## I4/mmm ZrAl3(001) on F-43m BeTe(100)
r²SCAN+rVV10 results
remark: this method failed a lab check: work of separation
work of separation: 1.78 J/m²

## Fm-3m CaSe (100)/R-3m CaCN$_{2}$ (01-12)
r²SCAN+rVV10 results
work of separation: 0.478 J/m²
shortest distance across: 2.59 Å
interface dipole: 0.439 eV

## Im-3m W (100)/Pm-3m ScPd$_{3}$ (100), lattice match 3
r²SCAN+rVV10 results
work of separation: 4.28 J/m²
shortest distance across: 2.49 Å
contact potential: -0.239 eV

## P6$_{3}$mc GaN (11-20)/Fd-3m Si (110), lattice match 2
r²SCAN+rVV10 results
work of separation: 2.65 J/m²
shortest distance across: 1.78 Å
interface dipole: -0.619 eV

## Fm-3m LiCl (100)/Fm-3m Mg$_{2}$Ge (110), lattice match 2
r²SCAN+rVV10 results
work of separation: 0.393 J/m²
shortest distance across: 2.51 Å
interface dipole: -0.537 eV

## Fm-3m KI(110) on R32 Ga7Te10(01-12), fit 2
r²SCAN+rVV10 results
work of separation: 0.382 J/m²
shortest distance across: 2.62 Å
interface dipole: -0.846 eV

## P6$_{3}$mc GaN (11-20)/P2$_{1}$/m HfSe$_{3}$ (001)
r²SCAN+rVV10 results
work of separation: 0.370 J/m²
shortest distance across: 2.98 Å
interface dipole: 0.502 eV

## Fm-3m Pt (111)/Fm-3m PbF$_{2}$ (111), lattice match 2
r²SCAN+rVV10 results
remark: this method failed a lab check: work of separation
work of separation: 0.871 J/m²

## F-43m GaSb (110)/Ibam SiS$_{2}$ (010)
r²SCAN+rVV10 results
work of separation: 0.142 J/m²
shortest distance across: 3.62 Å
interface dipole: 0.0535 eV

## Pm-3m BaZrO$_{3}$ (100)/P4$_{2}$/nmc ZrO$_{2}$ (001)
r²SCAN+rVV10 results
work of separation: 1.52 J/m²
shortest distance across: 1.99 Å
interface dipole: -0.907 eV

## P6$_{3}$mc MoN (11-20)/I4/mcm TiSb$_{2}$ (110)
r²SCAN+rVV10 results
work of separation: 3.07 J/m²
shortest distance across: 1.90 Å
contact potential: -0.581 eV

## Pbcm TlF(100) on R-3c Al2O3(11-23)
r²SCAN+rVV10 results
work of separation: 1.21 J/m²
shortest distance across: 1.71 Å
interface dipole: -0.861 eV

## P4$_{2}$/mnm MgF$_{2}$ (101)/R-3m MgB$_{9}$N (0001)
r²SCAN+rVV10 results
work of separation: 0.806 J/m²
shortest distance across: 1.94 Å
interface dipole: 0.0291 eV

## Fd-3m Ti$_{2}$C (111)/P6$_{3}$mc AlN (0001)A
r²SCAN+rVV10 results
remark: this method failed a lab check: work of separation
work of separation: 4.94 J/m²

## P6$_{3}$mc AlN (0001)A/6H SiC (0001)B, lattice match 2
r²SCAN+rVV10 results
work of separation: 6.74 J/m²
shortest distance across: 1.81 Å
interface dipole: -2.67 eV

## R-3m Sb2Te3(0001) on R-3 ZnPtF6(01-12)
r²SCAN+rVV10 results
work of separation: 0.322 J/m²
shortest distance across: 2.87 Å
interface dipole: -1.86 eV

## Fm-3m SrS (100)/I-4 ZnGa$_{2}$Te$_{4}$ (100)
r²SCAN+rVV10 results
work of separation: 0.276 J/m²
shortest distance across: 3.45 Å
interface dipole: -0.408 eV

## Fm-3m NaCl (100)/Fm-3m KI (100)
r²SCAN+rVV10 results
work of separation: 0.183 J/m²
shortest distance across: 3.19 Å
interface dipole: -0.0581 eV

## P6$_{3}$/mmc Ti (0001)/Cm ScAl$_{3}$N$_{4}$ (010) [wurtzite (11-20)]
r²SCAN+rVV10 results
remark: this method failed a lab check: work of separation
work of separation: 3.06 J/m²

## Cmcm YSi(111) on P42/mnm ZnF2(110)
r²SCAN+rVV10 results
remark: this method failed a lab check: work of separation
work of separation: 1.45 J/m²

## F-43m ZnSe (100)/Amm2 BaTiO$_{3}$ (100), lattice match 2
r²SCAN+rVV10 results
work of separation: 1.13 J/m²
shortest distance across: 1.92 Å
interface dipole: 0.161 eV

## I4$_{1}$/a BaWO$_{4}$ (001)/Fm-3m NaCl (100)
r²SCAN+rVV10 results
work of separation: 0.607 J/m²
shortest distance across: 2.30 Å
interface dipole: 0.245 eV

## Fm-3m Ir (111)/P-3m1 MgO$_{2}$H$_{2}$ (0001)
r²SCAN+rVV10 results
remark: this method failed a lab check: work of separation
work of separation: 0.496 J/m²

## P6$_{3}$/mmc TaS$_{2}$ (0001)/P-6m2 NbN (10-11), lattice match 4
r²SCAN+rVV10 results
work of separation: 3.06 J/m²
shortest distance across: 2.45 Å
contact potential: 2.46 eV

## P63/mmc Mg(0001) on P63/mmc Ti2AlC(0001)
r²SCAN+rVV10 results
work of separation: 2.63 J/m²
shortest distance across: 2.83 Å
contact potential: -0.930 eV

## Re(0001) on MoN-ended MoN(11−20) (δ-MoN structure)
r²SCAN+rVV10 results
work of separation: 4.38 J/m²
work of adhesion (at most twice the metal's surface energy): 4.38 J/m²
contact angle: 68.6 degrees
spacing: 1.99 Å

## Pm-3m PrB$_{6}$ (111)/P-3m1 La$_{2}$O$_{3}$ (0001)
r²SCAN+rVV10 results
remark: this method failed a lab check: work of separation
work of separation: 0.969 J/m²

## Cmcm SrSn (010)/F-43m ZnSe (110)
r²SCAN+rVV10 results
remark: this method failed a lab check: work of separation
work of separation: 0.644 J/m²

## Fm-3m HfN (100)/P4/mmm NbRu (101)
r²SCAN+rVV10 results
work of separation: 2.99 J/m²
shortest distance across: 2.25 Å
contact potential: -2.33 eV

## Fm-3m BaSe (100)/Pn-3m SiC$_{2}$N$_{4}$ (100)
r²SCAN+rVV10 results
work of separation: 0.986 J/m²
shortest distance across: 2.31 Å
interface dipole: -3.01 eV

## Fm-3m Xe(111) on C2/m NiPS3(001)
r²SCAN+rVV10 results
work of separation: 0.154 J/m²
shortest distance across: 3.90 Å
interface dipole: -0.0574 eV

## P6$_{3}$/mmc Co (10-10)/C2/m Lu$_{2}$Si$_{2}$O$_{7}$ (110)
r²SCAN+rVV10 results
remark: this method failed a lab check: work of separation
work of separation: 1.13 J/m²